crystal; symmetry; case; theory; remark; result
ScIn2GaN4; Cm; Mg substituting for Sc, 1 in 4; r2SCAN+D3(BJ); -; ΔE_sub 3.33 eV
VFe14Ir; Cmmm; neutral antisite vanadium on the iron sublattice (site 2 of 6), 32-atom supercell, referenced to the pure elements; PET-OMat-S (machine-learned potential); -; E_f -0.45 eV
CaCu9Cd2; -; (100) film, about 8 Å thick, with Ag for the outermost Cd; DFT-PBEsol; -; vacuum work function 4.54 eV
Cd2STe; Pm; In substituting for Cd (site 4 of 6), 1 in 12; hybrid DFT (HSE06); -; "calculated largest energy gap near the Fermi level 0.803 eV; calculated ε(lowest unoccupied) − ε(highest occupied) 0.000 eV"
Cs2AuH5(100) slab; I4mm; film 12.4 angstroms in thickness; WC; doubtful: it includes the strain energy of another functional's geometry; specific surface energy 0.14 J m⁻²
YGeS(100) slab; I4/mmm; film 5.6 angstroms in thickness; HISS; doubtful; D(E) averaged from about 0.2 eV below to about 0.2 eV above E_F 0.288 states/eV per atom
Au8Ag(110) slab; I4/mmm; film 18.3 angstroms in thickness; DFT (r2SCAN); doubtful; D(E) averaged from about 0.2 eV below to about 0.2 eV above E_F 0.241 states/eV per atom
In2SiS5; P1; -; DFT (r2SCAN); -; volume per atom 27.7 Å³/atom
MgPbSSe; P-6m2; -; SCAN; doubtful: it includes the strain energy of another functional's geometry; heat of formation -0.99 eV per atom
rhombohedral Bi; R-3m; Sr substituting for Bi, 1 in 32; DFT (r2SCAN); -; D(E) averaged from about 0.4 eV below to about 0.4 eV above E_F 0.256 states/eV per atom
ordered In0.6Ga0.4N; I-4m2; nitrogen-site oxygen (O_N) (next to 4 Ga), 1/25 substitution; AM05; doubtful: it includes the strain energy of another functional's geometry; ΔE_sub -1.86 eV
KNaAg2I4; I222; -; DFT-PBEsol; -; "onset of the high-absorption region (α ≥ 10/μm) 2.886 eV; optical reflectivity at a wavelength of 589 nm 17.35 %; RI at 589 nm 2.428; imaginary refractive index (589 nm) 0.000; RI at 193 nm 2.046; imaginary refractive index (193 nm) 1.403"